{"compound": "bare Cu(111)", "system": "ordered monolayer of the phosphonic acid C12H24F3O3P (R-PO(OH)2 → RPO3H* + ½ H2, R = 12,12,12-trifluorododecyl)", "method": "BEEF-vdW on rev-vdW-DF2 geometries", "remark": "this kind of calculation missed its lab check", "surface density that minimises the energy per adsorbed molecule (3.04, 3.64 and 4.55 compared) [molecules/nm²]": 3.04}
{"compound": "Ge_Sn in free-standing monolayer SnO", "method": "HSE06", "remark": "such sites, shapes and spins missed their lab check", "total spin magnetization for charge state 0 [μ_B]": 0.0, "nearest-neighbor Ge–O distance in charge state 0 [angstrom]": 1.94, "Q_B(Ge) at q = 0 [e]": 1.31, "total spin magnetization for charge state -1 [μ_B]": 1, "nearest-neighbor Ge–O distance in charge state -1 [angstrom]": 1.87, "Q_B(Ge) at q = -1 [e]": 1.30}
{"compound": "molecule of O₂ occupying an interstice in an amorphous oxide of Ga and Zn in the atomic ratio 2:1", "system": "cavity-adjacent position occupied in the 0 charge state by spin-triplet O₂, with a 2.49 Å Zn–O bond and the second O uncoordinated by metal", "method": "HSE06 (relaxed in HSE06)", "remark": "a learned potential made the glass; not checked against measurements, and a related check on crystals missed; one site in one model", "effective electron–electron correlation energy U [eV]": 0.22}
{"compound": "CH3C(O)2CHC(CH2)O adsorbed on Ru(10-11)", "method": "r²SCAN+rVV10//rev-vdW-DF2", "remark": "the same calculation in rev-vdW-DF2 missed its lab check", "formation energy referenced to gas-phase CH₄, H₂O and H₂ [eV]": 3.78}